Relaxed structures from a DFT study of S on P's site at the In core of the Lomer edge dislocation in InP (F-43m)

They can include metastable forms and reference structures, such as a clean host or a free molecule. Learned potentials proposed many of the starting structures, and made any amorphous part.

The defect in the dipole's cell (In280P279S, charge +1), relaxed in r2SCAN:
560
Lattice="20.6708 -20.9767 -2.0937 20.6722 20.9767 2.0832 0 0 16.707" pbc="T T T"
In 20.636 -18.773 -0.006
P 18.69 -17.199 -0.005
P 22.763 -17.234 -0.006
In 21.258 -12.769 -0.006
In 25.396 -12.798 -0.007
In 17.206 -12.64 -0.004
In 13.133 -12.442 -0.003
P 27.561 -11.355 -0.007
P 23.347 -11.262 -0.006
P 19.281 -11.196 -0.005
P 11.025 -11.089 -0.003
P 15.232 -11.09 -0.004
In 8.952 -6.917 -0.003
In 13.094 -6.912 -0.004
In 17.188 -6.826 -0.004
In 21.204 -6.74 -0.006
In 25.362 -6.74 -0.007
In 29.584 -6.654 -0.008
In 33.799 -6.653 -0.009
P 11.021 -5.531 -0.006
P 6.927 -5.44 -0.007
P 15.11 -5.425 -0.002
P 19.13 -5.227 -0.005
P 23.244 -5.229 -0.006
P 27.419 -5.179 -0.008
P 35.964 -5.179 -0.01
P 31.691 -5.063 -0.009
In 9.646 -1.249 0.01
In 12.387 -1.205 0.011
In 5.612 -0.933 -0.039
In 1.514 -0.789 -0.005
In 16.344 -0.848 -0.005
In 20.499 -0.774 -0.007
In 24.7 -0.739 -0.007
In 38.671 -0.743 -0.012
In 28.973 -0.648 -0.008
In 34.406 -0.649 -0.01
P 20.194 -20.214 2.088
In 23.111 -15.778 2.09
In 18.994 -15.739 2.085
P 25.277 -14.307 2.083
P 21.103 -14.242 2.085
P 17.114 -14.073 2.085
In 23.364 -9.758 2.082
In 27.553 -9.801 2.082
In 11.024 -9.687 2.086
In 15.218 -9.687 2.084
In 19.295 -9.749 2.084
P 8.924 -8.319 2.086
P 13.122 -8.316 2.085
P 25.456 -8.261 2.081
P 17.271 -8.247 2.084
P 21.316 -8.218 2.083
P 29.624 -8.21 2.081
In 11.02 -4.132 2.086
In 7.044 -4.036 2.086
In 14.98 -4.008 2.085
In 18.906 -3.765 2.083
In 23.026 -3.744 2.082
In 27.267 -3.665 2.081
In 36.108 -3.668 2.08
In 31.689 -3.513 2.081
P 9.053 -2.595 2.085
P 12.964 -2.572 2.086
P 5.216 -2.317 2.087
P 16.796 -2.278 2.084
P 20.892 -2.225 2.083
P 25.055 -2.21 2.082
P 38.319 -2.213 2.078
P 29.367 -2.117 2.081
P 34.012 -2.118 2.08
In 7.746 1.681 2.086
In 13.776 2.051 2.085
In 4.035 2.156 2.087
In 17.924 2.178 2.083
In 22.052 2.21 2.083
In 26.121 2.25 2.082
In 37.257 2.25 2.078
In 29.919 2.761 2.081
In 33.463 2.762 2.08
S 11.42 3.394 2.086
P 6.251 3.673 2.087
P 15.733 3.67 2.085
P 19.916 3.731 2.084
P 24.013 3.771 2.083
P 27.817 4.077 2.081
P 35.565 4.08 2.08
P 31.691 4.478 2.08
In 8.955 8.014 2.086
In 13.126 8.042 2.085
In 17.339 8.182 2.084
In 21.467 8.205 2.083
In 25.517 8.334 2.081
In 29.59 8.534 2.081
P 11.03 9.607 2.085
P 15.183 9.643 2.084
P 19.383 9.72 2.083
P 23.442 9.779 2.082
P 27.49 9.884 2.081
In 25.522 14.138 2.079
In 17.351 14.238 2.083
In 21.502 14.226 2.081
P 19.468 15.745 2.082
P 23.576 15.734 2.078
In 20.685 -18.766 4.172
P 22.846 -17.259 4.172
P 18.72 -17.206 4.172
In 21.256 -12.767 4.174
In 25.392 -12.798 4.173
In 17.205 -12.64 4.174
In 13.132 -12.442 4.174
P 27.562 -11.361 4.165
P 23.345 -11.26 4.171
P 19.28 -11.195 4.173
P 11.024 -11.089 4.175
P 15.231 -11.09 4.173
In 8.952 -6.917 4.176
In 13.094 -6.912 4.174
In 17.188 -6.826 4.172
In 21.204 -6.74 4.171
In 25.362 -6.74 4.17
In 29.583 -6.654 4.17
In 33.799 -6.654 4.17
P 11.021 -5.531 4.177
P 6.927 -5.44 4.179
P 15.11 -5.425 4.172
P 19.13 -5.227 4.172
P 23.244 -5.229 4.171
P 27.419 -5.179 4.17
P 35.963 -5.179 4.169
P 31.691 -5.064 4.169
In 9.646 -1.249 4.16
In 12.387 -1.205 4.16
In 5.612 -0.932 4.213
In 1.514 -0.788 4.181
In 16.344 -0.848 4.173
In 20.499 -0.774 4.174
In 24.7 -0.739 4.171
In 38.671 -0.743 4.168
In 28.973 -0.648 4.17
In 34.405 -0.649 4.169
P 14.127 0.62 4.174
P 3.697 0.713 4.188
P 18.316 0.732 4.176
P 22.503 0.765 4.173
P 26.71 0.828 4.171
P 36.668 0.829 4.169
P 30.576 1.379 4.169
P 32.808 1.38 4.169
In 11.128 4.876 4.221
In 6.647 5.112 4.206
In 15.446 5.124 4.191
In 19.621 5.196 4.175
In 23.73 5.235 4.171
In 27.705 5.511 4.17
In 35.689 5.512 4.169
In 31.697 5.831 4.169
P 8.945 6.415 4.155
P 13.192 6.491 4.185
P 17.473 6.685 4.179
P 21.626 6.734 4.173
P 25.608 6.902 4.171
P 29.594 7.142 4.17
P 33.8 7.143 4.169
In 11.025 11.171 4.176
In 15.173 11.188 4.177
In 19.355 11.217 4.174
In 23.422 11.222 4.171
In 27.501 11.286 4.17
P 17.267 12.722 4.174
P 25.445 12.724 4.17
P 13.095 12.769 4.174
P 21.401 12.754 4.172
In 19.673 17.226 4.172
In 23.779 17.183 4.171
P 21.806 18.74 4.171
P 7.832 0.511 4.276
P 12.97 -2.558 6.25
P 11.035 3.205 6.234
P 20.222 -20.211 6.261
In 23.116 -15.782 6.261
In 18.997 -15.74 6.261
P 25.275 -14.312 6.258
P 21.107 -14.247 6.26
P 17.116 -14.075 6.261
In 23.363 -9.758 6.26
In 27.553 -9.805 6.256
In 11.025 -9.686 6.263
In 15.218 -9.687 6.262
In 19.294 -9.748 6.261
P 8.925 -8.319 6.265
P 13.123 -8.315 6.263
P 25.457 -8.263 6.257
P 17.271 -8.246 6.261
P 21.315 -8.218 6.26
P 29.622 -8.211 6.257
In 11.024 -4.119 6.262
In 7.065 -4.027 6.266
In 14.977 -4.005 6.257
In 18.905 -3.765 6.26
In 23.026 -3.744 6.26
In 27.267 -3.665 6.258
In 36.111 -3.666 6.258
In 31.689 -3.512 6.258
P 9.066 -2.574 6.264
P 5.222 -2.323 6.306
P 16.796 -2.278 6.262
P 20.892 -2.225 6.262
P 25.055 -2.21 6.26
P 38.324 -2.212 6.258
P 29.366 -2.117 6.258
P 34.014 -2.117 6.258
In 8.486 2.037 6.277
In 13.572 2.009 6.263
In 4.182 2.17 6.267
In 17.857 2.179 6.262
In 22.028 2.212 6.26
In 26.112 2.251 6.259
In 37.275 2.252 6.255
In 29.919 2.762 6.258
In 33.47 2.762 6.256
P 6.436 3.61 6.271
P 15.608 3.615 6.264
P 19.872 3.719 6.261
P 23.997 3.768 6.26
P 27.814 4.076 6.258
P 35.575 4.077 6.256
P 31.695 4.476 6.257
In 8.955 7.999 6.257
In 13.125 8.038 6.282
In 17.337 8.184 6.27
In 21.465 8.206 6.262
In 25.516 8.334 6.259
In 29.589 8.534 6.258
P 11.027 9.602 6.262
P 15.18 9.642 6.268
P 19.382 9.721 6.265
P 23.441 9.779 6.26
P 27.489 9.884 6.259
In 25.521 14.139 6.261
In 17.35 14.238 6.264
In 21.501 14.226 6.262
P 19.468 15.745 6.263
P 23.576 15.734 6.264
In 20.694 -18.764 8.348
P 22.854 -17.26 8.347
P 18.725 -17.208 8.348
In 21.257 -12.77 8.348
In 25.392 -12.802 8.347
In 17.205 -12.64 8.349
In 13.133 -12.443 8.35
P 27.555 -11.356 8.346
P 23.345 -11.262 8.347
P 19.281 -11.196 8.349
P 15.232 -11.091 8.35
In 17.187 -6.823 8.348
In 21.204 -6.739 8.348
In 25.364 -6.742 8.347
In 29.583 -6.655 8.346
In 33.799 -6.654 8.346
P 15.11 -5.421 8.346
P 19.13 -5.226 8.349
P 23.245 -5.23 8.348
P 27.419 -5.179 8.347
P 35.965 -5.179 8.346
P 31.691 -5.064 8.346
In 9.659 -1.223 8.35
In 12.397 -1.22 8.349
In 16.332 -0.846 8.35
In 20.489 -0.77 8.349
In 24.695 -0.737 8.347
In 38.69 -0.737 8.344
In 28.972 -0.646 8.346
In 34.413 -0.646 8.345
P 18.302 0.736 8.35
P 22.494 0.767 8.348
P 26.706 0.829 8.348
P 36.682 0.83 8.344
P 30.579 1.379 8.346
P 32.811 1.38 8.345
In 11.028 4.806 8.347
In 19.603 5.194 8.35
In 23.722 5.235 8.348
In 27.702 5.51 8.346
In 35.69 5.512 8.345
In 31.696 5.83 8.345
P 8.922 6.436 8.349
P 13.131 6.442 8.348
P 21.613 6.728 8.348
P 25.603 6.899 8.347
P 29.592 7.14 8.346
P 33.8 7.141 8.345
In 23.422 11.222 8.35
In 27.502 11.285 8.348
P 11.025 -11.09 8.35
In 8.958 -6.914 8.352
In 13.095 -6.908 8.35
P 11.024 -5.525 8.35
P 6.935 -5.437 8.356
In 1.555 -0.773 8.354
In 5.72 -0.845 8.358
P 7.94 0.62 8.351
P 14.116 0.619 8.351
P 3.746 0.731 8.356
In 6.648 5.11 8.361
In 15.403 5.107 8.353
P 17.444 6.666 8.35
In 11.021 11.168 8.352
In 15.171 11.186 8.357
In 19.354 11.218 8.354
P 17.266 12.722 8.354
P 25.446 12.722 8.35
P 13.092 12.767 8.352
P 21.401 12.755 8.352
In 19.679 17.23 8.351
In 23.783 17.183 8.36
P 21.813 18.743 8.356
P 20.222 -20.211 10.436
In 23.116 -15.782 10.434
In 18.997 -15.74 10.436
P 25.275 -14.312 10.435
P 21.107 -14.247 10.436
P 17.116 -14.075 10.437
In 23.363 -9.758 10.434
In 27.553 -9.805 10.436
In 11.028 -9.687 10.438
In 15.218 -9.686 10.437
In 19.293 -9.747 10.436
P 8.928 -8.32 10.439
P 13.123 -8.314 10.438
P 25.457 -8.264 10.436
P 17.27 -8.243 10.437
P 21.315 -8.218 10.436
P 29.622 -8.212 10.434
In 11.024 -4.118 10.439
In 7.068 -4.017 10.44
In 14.983 -4.011 10.439
In 18.904 -3.764 10.437
In 23.025 -3.743 10.435
In 27.267 -3.664 10.435
In 36.118 -3.664 10.433
In 31.691 -3.511 10.434
P 9.07 -2.568 10.439
P 12.975 -2.568 10.439
P 5.256 -2.282 10.441
P 16.795 -2.277 10.438
P 20.89 -2.223 10.437
P 25.053 -2.209 10.435
P 38.334 -2.209 10.432
P 29.367 -2.116 10.434
P 34.018 -2.116 10.433
In 8.508 2.012 10.44
In 13.553 2.011 10.438
In 4.204 2.183 10.441
In 17.846 2.182 10.437
In 22.022 2.213 10.436
In 26.11 2.252 10.435
In 37.279 2.253 10.432
In 29.92 2.762 10.434
In 33.471 2.763 10.434
P 11.028 3.208 10.439
P 6.457 3.607 10.44
P 15.596 3.613 10.438
P 19.865 3.718 10.437
P 23.994 3.768 10.436
P 27.814 4.075 10.434
P 35.577 4.076 10.433
P 31.695 4.476 10.434
In 8.947 8.008 10.44
In 13.103 8.008 10.439
In 17.324 8.174 10.437
In 21.459 8.203 10.437
In 25.514 8.332 10.435
In 29.589 8.532 10.434
P 11.024 9.601 10.439
P 15.163 9.626 10.438
P 19.372 9.712 10.437
P 23.437 9.775 10.436
P 27.488 9.881 10.435
In 25.529 14.142 10.437
In 17.354 14.242 10.439
In 21.506 14.229 10.441
P 19.473 15.748 10.44
P 23.582 15.734 10.449
In 20.685 -18.766 12.524
P 22.846 -17.259 12.523
P 18.72 -17.206 12.525
In 21.256 -12.767 12.522
In 25.392 -12.798 12.52
In 17.205 -12.639 12.525
In 13.133 -12.442 12.526
P 27.562 -11.361 12.528
P 23.345 -11.26 12.523
P 19.28 -11.194 12.524
P 11.025 -11.09 12.527
P 15.231 -11.09 12.525
In 8.957 -6.915 12.527
In 13.095 -6.909 12.527
In 17.187 -6.824 12.528
In 21.204 -6.74 12.525
In 25.362 -6.74 12.523
In 29.584 -6.654 12.522
In 33.8 -6.653 12.519
P 11.024 -5.525 12.528
P 6.934 -5.438 12.523
P 15.111 -5.422 12.53
P 19.13 -5.226 12.525
P 23.244 -5.229 12.524
P 27.419 -5.179 12.523
P 35.966 -5.179 12.519
P 31.692 -5.064 12.521
In 9.659 -1.223 12.528
In 12.397 -1.22 12.53
In 1.555 -0.773 12.529
In 5.72 -0.845 12.523
In 16.332 -0.846 12.525
In 20.489 -0.77 12.524
In 24.695 -0.737 12.524
In 38.69 -0.737 12.52
In 28.972 -0.646 12.523
In 34.413 -0.646 12.521
P 7.94 0.62 12.529
P 14.116 0.619 12.525
P 3.746 0.731 12.526
P 18.302 0.736 12.524
P 22.494 0.767 12.524
P 26.706 0.829 12.524
P 36.682 0.83 12.52
P 30.579 1.379 12.522
P 32.811 1.38 12.522
In 11.028 4.806 12.531
In 6.648 5.11 12.52
In 15.403 5.107 12.523
In 19.603 5.193 12.524
In 23.722 5.234 12.524
In 27.702 5.51 12.522
In 35.69 5.511 12.521
In 31.697 5.83 12.522
P 8.922 6.436 12.53
P 13.131 6.442 12.529
P 17.444 6.666 12.525
P 21.613 6.728 12.524
P 25.603 6.899 12.523
P 29.592 7.14 12.523
P 33.8 7.141 12.521
In 11.021 11.167 12.526
In 15.171 11.185 12.52
In 19.352 11.215 12.522
In 23.424 11.221 12.523
In 27.505 11.285 12.523
P 17.266 12.72 12.523
P 21.4 12.749 12.523
P 25.448 12.72 12.523
P 13.092 12.766 12.526
In 19.692 17.235 12.525
In 23.814 17.211 12.525
P 21.829 18.752 12.525
P 20.194 -20.214 14.609
In 23.111 -15.778 14.605
In 18.994 -15.739 14.612
P 25.276 -14.307 14.61
P 21.103 -14.242 14.61
P 17.114 -14.073 14.613
In 23.364 -9.758 14.612
In 27.553 -9.801 14.611
In 11.026 -9.687 14.615
In 15.218 -9.687 14.614
In 19.295 -9.749 14.614
P 8.925 -8.319 14.615
P 13.123 -8.315 14.614
P 25.457 -8.262 14.612
P 17.272 -8.247 14.615
P 21.316 -8.218 14.613
P 29.624 -8.21 14.611
In 11.024 -4.119 14.616
In 7.065 -4.027 14.613
In 14.977 -4.005 14.619
In 18.905 -3.765 14.613
In 23.026 -3.743 14.612
In 27.267 -3.665 14.611
In 36.112 -3.667 14.608
In 31.69 -3.512 14.61
P 9.065 -2.575 14.613
P 12.97 -2.558 14.628
P 5.222 -2.324 14.575
P 16.795 -2.278 14.613
P 20.892 -2.225 14.611
P 25.055 -2.21 14.611
P 38.324 -2.212 14.606
P 29.367 -2.117 14.61
P 34.014 -2.117 14.608
In 8.485 2.037 14.602
In 13.572 2.009 14.613
In 4.181 2.17 14.615
In 17.857 2.179 14.612
In 22.028 2.212 14.613
In 26.112 2.251 14.612
In 37.275 2.252 14.609
In 29.919 2.762 14.61
In 33.47 2.762 14.611
P 11.034 3.205 14.644
P 6.435 3.61 14.609
P 15.607 3.615 14.612
P 19.872 3.719 14.613
P 23.997 3.768 14.612
P 27.814 4.076 14.611
P 35.575 4.077 14.61
P 31.695 4.476 14.611
In 8.955 7.998 14.622
In 13.124 8.037 14.595
In 17.337 8.183 14.606
In 21.465 8.205 14.611
In 25.517 8.333 14.611
In 29.59 8.533 14.61
P 11.027 9.602 14.616
P 15.18 9.641 14.608
P 19.381 9.718 14.611
P 23.441 9.777 14.611
P 27.49 9.883 14.611
In 25.529 14.141 14.609
In 17.353 14.239 14.611
In 21.505 14.226 14.607
P 19.472 15.746 14.61
P 23.581 15.733 14.6
P 7.832 0.511 16.604
P 14.127 0.62 16.702
P 3.697 0.713 16.695
P 18.316 0.732 16.698
P 22.502 0.765 16.699
P 26.71 0.828 16.7
P 36.668 0.829 16.695
P 30.576 1.379 16.699
P 32.808 1.38 16.699
In 11.128 4.876 16.657
In 6.647 5.112 16.674
In 15.445 5.123 16.685
In 19.621 5.196 16.699
In 23.73 5.235 16.701
In 27.706 5.511 16.699
In 35.689 5.512 16.698
In 31.697 5.831 16.699
P 8.945 6.414 16.724
P 13.192 6.491 16.692
P 17.473 6.684 16.697
P 21.626 6.734 16.7
P 25.609 6.901 16.7
P 29.594 7.142 16.699
P 33.8 7.143 16.698
In 11.026 11.171 16.702
In 15.174 11.188 16.699
In 19.356 11.217 16.7
In 23.423 11.221 16.699
In 27.503 11.285 16.699
P 17.268 12.722 16.701
P 25.446 12.722 16.697
P 13.095 12.769 16.702
P 21.402 12.754 16.698
In 19.679 17.228 16.699
In 23.782 17.182 16.688
P 21.813 18.742 16.694
